Computed values

With DFT-HSE06, we obtain for the (111) surface of Mg2Sc6O in Fm-3m (5.2 Å film) an electron work function of 3.90 eV.
With DFT-PBEsol, we obtain for In2ScAgPd2 in I4mm a DOS near E_F (about ±0.4 eV) of 0.345 states/eV per atom and an energy of mixing ΔE_mix (reference states: In2ScPd3 and In2ScAg3, both in space group P4/mmm) of -5.843 meV atom⁻¹.
Calculations on a (11-20)-oriented AgZnGa surface in P3m1 (4.4 Å thick film) with PET-OMat-S (machine-learned potential) yield an E_surf of 0.67 J m⁻².
With r²SCAN+D3(BJ), we obtain for a 2D form of 2H-MoSSe (layer count 4) (remark: doubtful) an electron work function of 6.03 eV.
With DFT-PBEsol, we obtain for Nb substituting for Cd in Ag2CdSiS4 in Pmn2_1 (1 out of 4) a net spin magnetization integrated over the cell of 0.999 μB and a maximum local spin moment of 0.538 μB.
With DFT-PBEsol, we obtain for a (110)-oriented Rb2HgO2 surface in I4/mmm (11.6 Å thick film) an E_surf of 0.16 J m⁻².
With PBEsol+D3(BJ), we obtain for a neutral missing Tl atom in CsTlO2 in R-3m (28-atom supercell) a theoretical largest spacing between adjacent energy levels near the Fermi level of 1.194 eV and a theoretical E_LUMO − E_HOMO of 0.000 eV.
Calculations on S substituting for Se in Cu2SiSe4 in I-42m (1 in 20) with DFT-r2SCAN yield a substitution energy of -0.28 eV.
Calculations on a (010) thin film of CaIr2B2 (thickness t ≈ 9 Å) with BLYP yield a theoretical bandgap energy of 0.00 eV.
Calculations on vanadium substituting for Ta in Ta2RhC in R-3m (1 out of 14) with DFT-PBEsol yield a substitution energy of 0.20 eV.
With DFT-r2SCAN, we obtain for a 2D form of ZrTe3 (remark: doubtful) an electron work function of 4.97 eV.
Calculations on the (001) surface of ZrCo4Ge6 in I-42m (4.3 Å film) with SevenNet-l3i5 (machine-learned potential) yield an E_surf of 1.15 J m⁻².
Calculations on a neutral Sn-on-Hf antisite (13-fold site) in Hf6RhSn2 in P-62m (27-atom supercell) with HISS yield a DOS near E_F (about ±0.4 eV) of 0.527 states/eV per atom.
With optB88-vdW, we obtain for a neutral missing Pt atom (site 2 of 2) in SnPt3Se8 in P-3m1 (36-atom supercell, elemental reference states) (remark: doubtful: it includes the strain energy of another functional's geometry) a defect formation enthalpy ΔH_f of 2.81 eV.
Calculations on CsTl4I5 in Immm with DFT-r2SCAN yield a V/N of 46.7 A^3/atom.
Calculations on a neutral missing Si atom in Y3Si in Pnma (32-atom supercell) with DFT-PBEsol yield a DOS near E_F (about ±0.4 eV) of 1.282 states/eV per atom.
Calculations on a (110)-oriented Ta3TiVC5 surface in I4mm (8.7 Å thick film) with DFT-r2SCAN yield an electron work function of 3.66 eV.
Calculations on LiTl2TiCl6 in P-3m1 with DFT-PBEsol yield a DOS near E_F (about ±0.2 eV) of 0.603 states/eV per atom, a DOS spin polarization near E_F of 100 %, an isotropic shear modulus μ (Hill approximation) of 4.53 GPa, an E_VRH of 12.18 GPa, an elastic stiffness constant C11 of 32.55 GPa and an elastic stiffness constant C12 of 10.72 GPa.
With r²SCAN+SOC, we obtain for Y8Ge5Te in I-4 a DOS near E_F (about ±0.4 eV) of 0.665 states/eV per atom.
With PBEsol+DMFT, we obtain for a (001)-oriented TiMoSi surface in Pnma (12.0 Å thick film) a largest persistent d-electron local moment in the paramagnet of 0.166 μB, a largest instantaneous d-electron local moment of 1.774 μB and a mass enhancement m*/m of 1.141.
Calculations on a (101)-oriented Nb5S4 surface in I4/m (9.3 Å thick film) with AM05 (remark: doubtful: it includes the strain energy of another functional's geometry) yield an E_surf of 1.69 J m⁻².
With DFT-r2SCAN, we obtain for a (110)-oriented MgY2Ag surface in P4/mmm (10.4 Å thick film) an E_surf of 1.06 J m⁻².
Calculations on a neutral missing vanadium atom in Mg2InVO6 in R3 (40-atom supercell) with PBEsol+U yield a net spin magnetization integrated over the cell of 5 μB and a maximum local spin moment of 0.653 μB.
Calculations on the (010) surface of InAlBSb3 in Cm (8.3 Å film) with DFT-r2SCAN yield an ionization potential (IP) of 4.84 eV.
Calculations on Ba3Ag8 in Immm with r²SCAN+SOC (remark: doubtful: it includes the strain energy of another functional's geometry) yield a formation energy per atom of -0.22 eV per atom.
With DFT-HSE06, we obtain for ordered CdSe0.4Te0.6 in Imm2 a unit-cell parameter a of 4.526 Å, a lattice parameter b of 22.62 Å and a unit cell dimension c of 6.383 Å.
With SevenNet-0 (machine-learned potential), we obtain for CoRh2Pd12 in C2/m a formation energy per atom of 0.03 eV per atom.
Calculations on a (11-20)-oriented RbHS surface in R3m (10.3 Å thick film) with optB86b-vdW (remark: doubtful: it includes the strain energy of another functional's geometry) yield an E_surf of 0.28 J m⁻².
Calculations on In substituting for Zn (site 1 of 3) in CdHg2Zn3S6 in P3m1 (1 out of 12) with DFT-PBEsol (remark: doubtful) yield a substitution energy of 0.99 eV.
Calculations on CrSb3S8 in R-3m with MS0 yield a DOS near E_F (about ±0.4 eV) of 0.284 states/eV per atom, a DOS spin polarization near E_F of -10.36 % and a maximum local spin moment of 2.638 μB.
With DFT-PBEsol, we obtain for a (010)-oriented Al2Cu surface in P2_1/m (8.4 Å thick film) an E_surf of 1.16 J m⁻².
With DFT-PBEsol, we obtain for CoPt3Ni2 in C2/m a magnetization M of 0.71 μB per atom.